DFT results

r²SCAN ΔSCF on r²SCAN+rVV10 geometries gives a Cl atom (bonded to In; Cl-In 2.45 Å) of intact adsorbed InCl3 on amorphous Al$_{2}$O$_{3}$ surface at a coverage of 7.2 OH per nm² (0.90 nm⁻² coverage) (remark: its lab check passed, but had no case like this; one small patch, and a learned potential made the glass; the surface is metastable, as it has a lower form; a bond of the surface opens) a binding energy E$_{b}$ of the chlorine 2p3/2 level with respect to the vacuum level of the surface without adsorbates (calibrated to one measured line) of 203.30 eV.
r²SCAN ΔSCF on r²SCAN+rVV10 geometries predicts that a Cl atom (bonded to Al and 2 Ni of the surface) of reacted WCl6 (split into Cl4W (on Al and Ni) and 2 × Cl (on Al and Ni)) on clean (110) surface of NiAl (1.08 nm⁻² coverage) (remark: its lab check passed, but had no case like this; other products may be lower) has an E$_{B}$(Cl 2p3/2) (E$_{F}$ = 0, calibrated to one experimental line) of 198.99 eV.
RPBE ΔSCF on r²SCAN+rVV10 geometries predicts that a Cl atom (bonded to 3 Ru of the surface) of the adsorbed product of the step MoO2Cl2 → MoO2Cl* + Cl* on bare Ru(0001) (coverage 0.99 per nm²) (remark: its lab check passed, but had no case like this; the product may have lower forms) has an E$_{B}$(Cl 2p3/2) (E$_{F}$ = 0, calibrated to one experimental line) of 198.86 eV.
RPBE ΔSCF on r²SCAN+rVV10 geometries predicts that a Cl atom (in ClH2Si; bonded to Si) of reacted SiH3Cl (split into ClH2Si (on Cu) and H (on Cu)) on clean Cu(111) (1.14 nm⁻² coverage) (remark: its lab check passed, but had no case like this; other products may be lower) has an E$_{B}$(Cl 2p3/2) (E$_{F}$ = 0, calibrated to one experimental line) of 198.90 eV.
PBEsol ΔSCF on r²SCAN+rVV10 geometries predicts that a Cl atom (bonded to Si, and to Hf of the surface) of intact adsorbed SiMe3Cl on amorphous HfO$_{2}$ surface at a coverage of 6.7 OH per nm² (0.84 nm⁻² coverage) (remark: its lab check passed, but had no case like this; one small patch, and a learned potential made the glass) has a binding energy E$_{b}$ of the chlorine 2p3/2 level with respect to the vacuum level of the surface without adsorbates (calibrated to one measured line) of 204.56 eV.
RPBE ΔSCF on r²SCAN+rVV10 geometries gives a Cl atom (bonded to Al, and to Al of the surface; one of 2 alike) of intact adsorbed AlCl3 on clean Al(111) (0.91 nm⁻² coverage) (remark: its lab check passed, but had no case like this) an E$_{B}$(Cl 2p3/2) (E$_{F}$ = 0, calibrated to one experimental line) of 199.20 eV.
r²SCAN ΔSCF on r²SCAN+rVV10 geometries gives a Cl atom (in Cl2HSi; bonded to Si; one of 2 alike) of the adsorbed product of the step O-H* + SiHCl3 → O-SiHCl2* + HCl on (101) surface of α-cristobalite SiO$_{2}$ with a single-silanol density of 4.9 nm⁻² (0.61 nm⁻² coverage) (remark: its lab check passed, but had no case like this; the product may have lower forms) a binding energy E$_{b}$ of the chlorine 2p3/2 level with respect to the vacuum level of the surface without adsorbates (calibrated to one measured line) of 206.47 eV.
r²SCAN ΔSCF on r²SCAN+rVV10 geometries predicts that a Cl atom (bonded to 3 Ir of the surface; one of 2 alike) of the adsorbed product of the step TiCl3* → TiCl2* + Cl* (earlier: TiCl4 dissociates at its bond to Cl) on clean Ir(111) (0.98 nm⁻² coverage) (remark: its lab check passed, but had no case like this; the product may have lower forms) has an E$_{B}$(Cl 2p3/2) (E$_{F}$ = 0, calibrated to one experimental line) of 198.70 eV.
HSE06 ΔSCF on r²SCAN+rVV10 geometries predicts that a Cl atom (in CH3AlCl; bonded to Al; accepting 3 H bonds from N) of the adsorbed product of the step N-H* + AlMe2Cl → N-AlMeCl* + CH4 on Si$_{3}$N$_{4}$(0001) (β phase, NH$_{2}$: 6.0 nm⁻², NH: 6.0 nm⁻²) (0.67 nm⁻² coverage) (remark: its lab check passed, but had no case like this; the product may have lower forms) has a binding energy E$_{b}$ of the chlorine 2p3/2 level with respect to the vacuum level of the surface without adsorbates (calibrated to one measured line) of 202.60 eV.
HSE06 ΔSCF on r²SCAN+rVV10 geometries gives a Cl atom (bonded to Al of the surface; accepting an H bond from F) of reacted HCl (split into Cl (on Al) and H (on F)) on partially F-terminated AlN(0001) (three F to every four top Al atoms) (1.00 nm⁻² coverage) (remark: its lab check passed, but had no case like this; the slab has an unscreened polarization field; the slab's own field lowers the top's lines by roughly 0.55 eV against the substrate's; other products may be lower) a binding energy E$_{b}$ of the chlorine 2p3/2 level with respect to the vacuum level of the surface without adsorbates (calibrated to one measured line) of 205.68 eV.
r²SCAN ΔSCF on r²SCAN+rVV10 geometries gives a Cl atom (bonded to 3 W of the surface) of reacted SiHCl3 (split into Cl2HSi (on W) and Cl (on W)) on clean W(110) (0.88 nm⁻² coverage) (remark: its lab check passed, but had no case like this; other products may be lower) an E$_{B}$(Cl 2p3/2) (E$_{F}$ = 0, calibrated to one experimental line) of 199.60 eV.
PBEsol ΔSCF on r²SCAN+rVV10 geometries predicts that a Cl atom (bonded to 2 Zr of the surface) of reacted Si2Cl6 (split into Cl4Si2 (on O and Zr) and 2 × Cl (on Zr)) on ZrO$_{2}$(-111) (monoclinic, clean surface) (0.75 nm⁻² coverage) (remark: its lab check passed, but had no case like this; other products may be lower) has a binding energy E$_{b}$ of the chlorine 2p3/2 level with respect to the vacuum level of the surface without adsorbates (calibrated to one measured line) of 203.33 eV.
PBEsol ΔSCF on r²SCAN+rVV10 geometries gives a Cl atom (bonded to Al, and to Zn of the surface) of intact adsorbed AlCl3 on clean amorphous InGaZnO$_{4}$ surface (0.86 nm⁻² coverage) (remark: its lab check passed, but had no case like this; one small patch, and a learned potential made the glass) a binding energy E$_{b}$ of the chlorine 2p3/2 level with respect to the vacuum level of the surface without adsorbates (calibrated to one measured line) of 204.56 eV.
PBEsol ΔSCF on r²SCAN+rVV10 geometries predicts that a Cl atom (in ClMoO2; bonded to Mo) of the adsorbed product of the step O-H* + MoO2Cl2 → O-MoO2Cl* + HCl on hydroxylated anatase TiO$_{2}$(001) at a terminal OH coverage of 4.7 nm⁻² (0.78 nm⁻² coverage) (remark: its lab check passed, but had no case like this; the real surface's full reconstruction is left out; the product may have lower forms) has a binding energy E$_{b}$ of the chlorine 2p3/2 level with respect to the vacuum level of the surface without adsorbates (calibrated to one measured line) of 204.68 eV.
r²SCAN ΔSCF on r²SCAN+rVV10 geometries gives a Cl atom (in ClMoO2; bonded to Mo; accepting 2 H bonds from N) of the adsorbed product of the step N-H* + MoO2Cl2 → N-MoO2Cl* + HCl on TiN(111) slab capped by a complete layer of NH in place of the next N plane (1.08 nm⁻² coverage) (remark: its lab check passed, but had no case like this; an idealized termination; the product may have lower forms) an E$_{B}$(Cl 2p3/2) (E$_{F}$ = 0, calibrated to one experimental line) of 199.57 eV.
RPBE ΔSCF on r²SCAN+rVV10 geometries predicts that a Cl atom (in Cl2Mo; bonded to Mo, and to 2 Mo of the surface) of the adsorbed product of the step MoCl3* → MoCl2* + Cl* (earlier: MoCl5 dissociates at its bond to Cl, then the fragment gives Cl to the face) on clean Mo(110) (0.89 nm⁻² coverage) (remark: its lab check passed, but had no case like this; the product may have lower forms) has an E$_{B}$(Cl 2p3/2) (E$_{F}$ = 0, calibrated to one experimental line) of 199.53 eV.
r²SCAN ΔSCF on r²SCAN+rVV10 geometries gives a Cl atom (bonded to Al, and to Si of the surface; one of 2 alike) of intact adsorbed AlCl3 on clean (100) surface of silicon with p(2×2) ordering of buckled dimers (0.85 nm⁻² coverage) (remark: its lab check passed, but had no case like this) a binding energy E$_{b}$ of the chlorine 2p3/2 level with respect to the vacuum level of the surface without adsorbates (calibrated to one measured line) of 204.88 eV.
r²SCAN ΔSCF on r²SCAN+rVV10 geometries gives a Cl atom (bonded to Ti, and to Si of the surface; one of 2 alike) of intact adsorbed TiCl4 on bare Pnma-NiSi(010) (shortest cell edge along b) (0.89 nm⁻² coverage) (remark: its lab check passed, but had no case like this; the thin slab distorts; the surface is metastable, as it has a lower form; may be in another magnetic state; at best metastable, as a reacted form is lower) an E$_{B}$(Cl 2p3/2) (E$_{F}$ = 0, calibrated to one experimental line) of 199.07 eV.
PBEsol ΔSCF on r²SCAN+rVV10 geometries predicts that a Cl atom (in Cl3Hf; bonded to Hf, and to Zn of the surface) of reacted HfCl4 (split into Cl3Hf (on F, O and Zn) and Cl (on Zn)) on fluorinated wurtzite ZnO(10-10), with 11.9 F per nm² (0.75 nm⁻² coverage) (remark: its lab check passed, but had no case like this; the surface is metastable, as it has a lower form; other products may be lower) has a binding energy E$_{b}$ of the chlorine 2p3/2 level with respect to the vacuum level of the surface without adsorbates (calibrated to one measured line) of 205.72 eV.
HSE06 ΔSCF on r²SCAN+rVV10 geometries gives a surface Cl atom (bonded to Ge; level with the surface's top heavy atom; one of 9 alike) of (111) face of germanium whose topmost atoms each carry a single chlorine atom an E$_{B}$(Cl 2p3/2) (E$_{vac}$ = 0, calibrated to one experimental line) of 204.28 eV.
HSE06 ΔSCF on r²SCAN+rVV10 geometries predicts that a Cl atom (bonded to Sn of the surface) of the adsorbed product of the step HfCl4 → HfCl3* + Cl* on clean rutile SnO$_{2}$(110) surface (0.78 nm⁻² coverage) (remark: its lab check passed, but had no case like this; the product may have lower forms) has a binding energy E$_{b}$ of the chlorine 2p3/2 level with respect to the vacuum level of the surface without adsorbates (calibrated to one measured line) of 204.28 eV.